crystal & symmetry & functional & maximum site-projected spin moment [μ_B] \\
\hline
orthorhombic Mg$_{2}$CoMnO$_{5}$ & Ima2 & DFT-r2SCAN & 3.010 \\